| Formula | Space group | measured | Functional | ΔEf [eV per atom] |
|---|---|---|---|---|
| UIn3 | Pm-3m | formation enthalpy = -63.7 kJ/mol (AuCu3 type, 298 K, dynamic differential calorimetry) | r2SCAN | -0.31 |
| Co5B16 | Pmma | - | r2SCAN | -0.11 |
| V2AlN | P6_3/mmc | - | r2SCAN | -0.90 |
| C14 MgCo2 | P63/mmc | - | r2SCAN | 0.02 |
| kurnakovite (MgB3O3(OH)5·5H2O) | - | - | r²SCAN+rVV10 | -1.59 |
| Cu8Ag | I4/mmm | - | r2SCAN | 0.04 |
| CsCuCoF6 | C2/c | - | r2SCAN | -2.34 |
| GeSe | R-3m | GeSe (Pnma): formation enthalpy = -50.3 kJ/mol (298.15 K) | r²SCAN+rVV10 | -0.24 |
| Li6Sn2O7 | C2/c | - | r2SCAN | -2.05 |
| HfP2 (hafnium diphosphide) | Pnma | - | r2SCAN | -1.01 |
| Sr3Rh2O7 | I4/mmm | - | r2SCAN | -2.03 |
| Pb2O3 | P21/c | formation enthalpy = -491.7 kJ/mol (298 K) | r²SCAN+rVV10 | -1.15 |
| ZnBe3O4 | I-42m | - | r2SCAN | -2.56 |
| gamma-barium pentafluoroaluminate | P2_1 | - | r²SCAN+rVV10 | -4.11 |
| Zn5O2(AsO4)2 | P-1 | - | r²SCAN+U+rVV10 | -1.59 |
| Ga8BiAs7 | F-43m | - | r²SCAN+rVV10 | -0.35 |
| Ag3TaSe4 | P-43m | - | r²SCAN+rVV10 | -0.43 |
| Li5AsSe4Cl2 | Amm2 | - | r²SCAN+rVV10 | -1.25 |
| filled skutterudite LaFe4As12 | Im-3 | - | r2SCAN | -0.33 |
| SrAuP | P6_3/mmc | - | r2SCAN | -1.05 |
| Zn2GeSiAs4 | I-4 | - | r2SCAN | -0.25 |
| beta-silver molybdate | - | formation enthalpy = -200.5 kcal/mol (298 K) | r2SCAN | -1.31 |
| K2NaAlP2 | Ibam | - | r2SCAN | -0.71 |
| olivine-type cadmium orthogermanate | - | - | r²SCAN+rVV10 | -1.61 |